First-principles data

Task: estimate the HSE06 with spin-orbit coupling where it matters, over all directions result for SrAl4O7 (strontium dialuminate) (space group P63/m).
Answer: mean electron mass 0.47 m_e

Q: What does an optimally tuned hybrid (PBE-based, with a spin-orbit correction) give for FKO3W (space group P21/m)?
A: The calculated excess of the least direct gap over the band gap, by the optimally tuned hybrid is 0.00 eV.

Task: estimate the r²SCAN+rVV10 result for the In8CAs7HS31 (100) surface (space group P1).
Answer: surface energy 0.32 J/m2

Q: What does HSE06 give for LiBaLaWO6 (space group P31c)?
A: The energy of formation is -2.76 eV/atom.

Task: estimate the r2SCAN result for ScZrTa2C4 (space group P2/m).
Answer: density 9.58 g/cm³, energy above competing phases -8 meV/atom, cohesive energy 7.87 eV/atom and states at Fermi level 0.19 per eV per atom

Task: estimate the the study of adsorption in HSE06+D4 (starting from r²SCAN's structures) result for the (11-20) facet of BaIrF6 (barium hexafluoroiridate(IV)) (space group R-3).
Answer: adsorption energy of H by HSE06+D4 -0.96 eV

Task: estimate the r²SCAN+rVV10 result for the LiMgNaSiTe4 (101) surface (space group Pc).
Answer: surface energy 0.35 J/m2

Task: estimate the r2SCAN result for LaN4PaTi2 (space group Pmmn).
Answer: density 8.19 g/cm³, energy above competing phases 152 meV/atom, cohesive energy 6.55 eV/atom and states at Fermi level 0.29 per eV per atom

Q: What does HSE06 give for MgZnGa2Al2Te2Se6 (space group P1)?
A: The calculated band gap is 2.68 eV.

Q: What does r2SCAN give for a neutral missing O atom in O5SrTlV (space group C2/c) (oxygen chemical potential at its upper limit)?
A: The defect formation energy is 0.96 eV.

Task: estimate the r2SCAN result for the Ba2BiInO6 (210) surface (space group Fm-3m).
Answer: surface energy 1.19 J/m2

Q: What does r²SCAN's harmonic phonons give for C3Lu2Y2 (space group I213)?
A: The zero-point shift of the gap at a fixed lattice, with r2SCAN's phonons is -66 meV and the shift of the gap at 300 K at a fixed lattice, with r2SCAN's phonons is -92 meV.

Q: What does r2SCAN give for HfInO4Rb (space group P21/m)?
A: The volume is 17.4 Å³/atom.

Task: estimate the r2SCAN result for C12Nb12Sn7Ta12 (space group P-6m2).
Answer: calculated band gap 0.00 eV

Q: What does r2SCAN give for Ni2SnY6 (space group Immm)?
A: The bulk modulus is 59 GPa.

Task: estimate the r²SCAN+rVV10 result for Ti3O3N (space group Pm-3m).
Answer: energy of formation -2.89 eV/atom

Q: What does r2SCAN give for a neutral missing O atom in IrO12Sc6 (space group R-3) (oxygen chemical potential at its upper limit)?
A: The defect formation energy is 2.30 eV.

Task: estimate the HSE06 result for BaCuFH4Sr (space group Ama2).
Answer: calculated least direct gap 3.53 eV and calculated band gap with spin-orbit coupling 3.19 eV

Q: What does r²SCAN+rVV10 give for Mg3S4V (space group R-3m)?
A: The bulk modulus is 87 GPa.

Q: What does r2SCAN give for La10NaRh6Ru4Si10 (space group I4/mmm) (spin polarisation off)?
A: The volume is 22.2 Å³/atom.

Task: estimate the HSE06 result for Zn2TiO4 (space group P4122).
Answer: calculated least direct gap 4.16 eV
As measured, Zn2TiO4 (cubic inverse spinel, Fd-3m) has an optical gap of 3.44 eV (direct Tauc plot, phase assigned within multiphase powder, diffuse reflectance Tauc plot).

Task: estimate the r²SCAN+rVV10 result for the GeTe3 (21-30) surface (space group P-3m1).
Answer: work function 4.78 eV

Q: What does r2SCAN give for the (111) surface of Nb3Co2NiSi3 (space group Pnma)?
A: The surface energy is 2.75 J/m2.

Task: estimate the r²SCAN+U result for CrFeGaO4 (space group P4122).
Answer: bulk modulus 205 GPa